WSi<sub>2</sub> [I4/mmm], Be diffusing interstitially
functional: DFT (r2SCAN)
Bader charge of Be (at the transition state): 1.38 e
magnetic moment of Be (at the transition state): 0 μB
relaxation volume (at the transition state): 14.1 Å³
shortest Be-W distance (at the transition state): 2.03 Å
shortest Be-Si distance (at the transition state): 2.07 Å

TiSi2 [Fddd], Be migration by the vacancy mechanism, on Si's site, paired with a vacancy of Si, axes a < b < c
functional: DFT (r2SCAN)
Bader charge of Be (in the lowest state): 0.86 e
magnetic moment of Be (in the lowest state): 0 μB
relaxation volume (in the lowest state): -0.6 Å³
shortest Be-Si distance (in the lowest state): 2.28 Å
shortest Be-Ti distance (in the lowest state): 2.48 Å